Calculated properties

With r²SCAN, we obtain for Ac2FeAlO6 (Fm-3m) a calculated band gap of 1.6 eV.